Simulation summary

compound, space group, case, method, remark, result
AuGaSeTe, -, two-dimensional (2D) nanosheet, rSCAN, -, "near-Fermi-level density of states (DOS, window half-width ≈ 0.2 eV) 0.607 states/eV per atom"
trigonal YLu₂F₉, P3̄m1, uniaxial strain ε = +1% along [112̄0], DFT-PBEsol, doubtful, calculated E_gap 6.65 eV
ZrO2, I41/amd, on the lattice of TiO2, DFT-PBEsol, -, average nearest-neighbor distance 1.921 Å; mean bond length between the Zr site and its 6 nearest neighbours 1.957 Å
rhombohedral NiBr₃, R3̄, -, DFT (LDA), -, volume 22.8 Å^3/atom
TaNbN2, P-6m2, -1.5% biaxial strain in the (0001) plane, DFT-PBEsol, -, out-of-plane strain ε_⊥ for the (0001) orientation 0.851 %
hexagonal Sc₆NiTe₂, P6̄2m, uniaxial strain ε = -0.8% along [112̄0], DFT-PBEsol, -, volume 20.9 Å^3/atom
orthorhombic Sr₃ZrSn₂O₉, Cmmm, -, MACE-MPA-0 (machine-learned potential), -, softest optical mode frequency at q = 0 (negative if unstable) -104.8 cm⁻¹
monoclinic TiVO₄, P2₁/c, -, DFT (LDA), -, largest local magnetic moment (spin contribution) 0.801 μ_B
orthorhombic BaSrHfZrO₆, Pmmm, -, DFT-PBE, -, volume 14.6 Å^3/atom
tetragonal BaSrHf₂O₆, P4/mmm, -, DFT (r2SCAN), -, unit-cell edge length a 4.134 Å; lattice constant c 8.268 Å; mass per unit volume 7.965 g cm⁻³; average nearest-neighbor distance 2.229 Å
trigonal WMo₃S₇Te, P3m1, (0001)-plane biaxial strain: +2%, PBE+D3(BJ), -, energy difference ΔE with respect to the unstrained lattice 11.15 meV per atom; direction-averaged in-plane stress σ_ip (positive for tension) 5.000 GPa
bcc antimony, -, -, RPBE, -, "near-Fermi-level density of states (DOS, window half-width ≈ 0.2 eV) 0.648 states/eV per atom; average v_F 13.85 10⁵ m/s; energy relative to the R3̄m phase 267.3 meV per atom"
rhombohedral ordered In₀.₆Al₀.₄P, R3m, uniaxial strain ε = +0.8% along [0001], DFT-PBEsol, -, energy difference ΔE with respect to the unstrained lattice 0.556 meV per atom; uniaxial stress σ (positive in tension) 0.977 GPa
WMoO4, Cm, at 1 GPa, HSE06@PBE, -, calculated direct band gap 2.129 eV
monoclinic Hf₂WMoN₄, C2/m, uniaxial strain ε = +1.2% along [010], DFT (r2SCAN), -, volume 10.9 Å^3/atom
tetragonal barium yttrium tantalate, P4/mmm, uniaxial strain ε = +2% along [110], DFT-PBE, doubtful, orientationally averaged effective hole mass (harmonic average) 0.703 mₑ
orthorhombic AlB₃N₄, Imm2, at 2 GPa, PBE+D3(BJ), -, electron band mass 0.55 mₑ
HfSSe, -, two-dimensional (2D) nanosheet, DFT (LDA), -, ionization potential (IP) 5.87 eV
tetragonal ordered Mg₀.₂Zn₀.₈O, I4̄m2, (100)-plane biaxial strain: -1.5%, DFT-PBE, -, electron band mass 0.19 mₑ
B2 cobalt aluminide, Pm3̄m, (001)-plane biaxial strain: +2%, DFT (r2SCAN), without LO-TO splitting, ω_max(Γ) 334 cm⁻¹
Ti7Ru3Al4, P4mm, -, DFT-PBE, -, mass per unit volume 5.644 g cm⁻³; average nearest-neighbor distance 2.710 Å; unit-cell edge length a 3.041 Å; lattice constant c 23.74 Å; mean bond length between the Ru site and its 12 nearest neighbours 2.773 Å
Hf2ZrSe6, -, "sheet, -1.5% biaxial strain in its plane", DFT-PBEsol, -, average nearest-neighbor distance 2.646 Å; thickness d from the bottommost to the topmost atom 3.197 Å; shortest Se–neighbor distance in the first coordination shell 2.644 Å; distance from Se to its farthest first-shell neighbor 2.664 Å
trigonal BaCd₂CSe, P3m1, -, DFT-PBE, -, unit-cell edge length a 4.276 Å; lattice constant c 7.701 Å; mass per unit volume 6.171 g cm⁻³; average nearest-neighbor distance 2.600 Å; shortest Se–neighbor distance in the first coordination shell 2.838 Å; distance from Se to its farthest first-shell neighbor 2.838 Å
orthorhombic GeTeO₄, Cmmm, -, MACE-MPA-0 (machine-learned potential), -, volume 12.3 Å^3/atom
monoclinic BiInSb₂Te₆, Cm, uniaxial strain ε = +2% along [010], PBE+D3(BJ), -, distance from Sb to its farthest first-shell neighbor 3.235 Å; avg. transverse strain ε_T -0.713 %
Sc2Fe17C3, R-3m, -, PET-OMat-S (machine-learned potential), -, K_0 128 GPa
orthorhombic ScZr₃Si₄, Imm2, (001)-plane biaxial strain: +1%, DFT-PBE, -, "near-Fermi-level density of states (DOS, window half-width ≈ 0.2 eV) 0.474 states/eV per atom; energy difference ΔE with respect to the unstrained lattice 3.010 meV per atom; direction-averaged in-plane stress σ_ip (positive for tension) 2.801 GPa"
monoclinic Pb₅SnS₄Se₂, C2/m, -, rSCAN, doubtful: it includes the strain energy of another functional's geometry, formation energy from the elements -0.62 eV per atom
trigonal ordered Cd₀.₅Zn₀.₅S, P3m1, -, WC, -, volume 21.9 Å^3/atom
monoclinic ordered MnS₀.₅Se₀.₅, P2₁/m, -, DFT-PBE, -, average distance from the Mn site to its first coordination shell 2.817 Å
trigonal Mg₂CdZn₃O₆, P3m1, "under biaxial strain of +3% in the (0001) plane, other dimensions fixed", HSE06@PBE, -, calculated direct band gap 1.931 eV
CuAu-I ordered In₀.₅Ga₀.₅As, P4̄m2, (001)-plane biaxial strain: -0.75%, DFT-PBE, -, volume 26.4 Å^3/atom